At the DFT (PBEsol) level, an iron dopant on a copper site (Fe_Cu) in monoclinic Ca3Cu2Al7 (space group C2/m) (1 in 6) shows a substitution energy E_sub of 0.65 eV. At the r2SCAN meta-GGA level, a neutral titanium vacancy (V_Ti) (site 2 of 3) in monoclinic Rb2Ti6O13 (space group C2/m) (42-atom cell) shows an average outward relaxation of the first-neighbor shell around the defect of 0.042 Å and a largest displacement magnitude among host-lattice atoms of 0.763 Å.